Simulation summary

When TaB2 [I4_1/amd] is calculated with r2SCAN, the ρλ figure of merit for c-axis transport is 6.684 10⁻¹⁶ Ω m². We ran PBEsol+U on HfNH [F-43m] and found that its calculated minimum direct band gap is 2.162 eV. We ran PBEsol on Ta4AuC2P [P-6m2] and found that its formation energy from the elements is -0.68 eV per atom. When LaRh3B [Pm-3m] is calculated with PBEsol, the formation energy from the elements is -0.68 eV per atom. When W5Au [Cmmm] (fixed Ta5Au cell) is calculated with HSE06, the density of states within about 0.2 eV of the Fermi energy is 0.404 states/eV per atom. We ran PBEsol on HSE06 bands + SOC on TiAuGa [F-43m] (-2.4% biaxial strain in the (001) plane) and found that its directionally averaged electron mobility at 300 K is 246.2 cm² V⁻¹ s⁻¹, its average electron mobility μe parallel to the strain plane at 300 K is 237.7 cm² V⁻¹ s⁻¹, its electron mobility μe normal to the strain plane at 300 K is 263.4 cm² V⁻¹ s⁻¹, its directionally averaged hole mobility at 300 K is 80.97 cm² V⁻¹ s⁻¹, its average hole mobility in the strained plane at 300 K is 91.87 cm² V⁻¹ s⁻¹ and its 300 K hole mobility in the direction normal to the strained plane is 59.16 cm² V⁻¹ s⁻¹. When Cu2Ga2SeTe3 [C2] (-3.6% biaxial strain in the (001) plane) is calculated with r2SCAN, the lowest q = 0 optical phonon frequency ν_opt (minus sign if imaginary) is 57.78 1/cm. When Mg2LuNbO6 [R3] is calculated with r2SCAN+rVV10, the volume per atom is 11.3 A^3/atom.